Calculations on Ta₂VMoP₄ (space group Pm) with PET-OMat-S (machine-learned potential) yield a volume of 15.2 Å³/atom.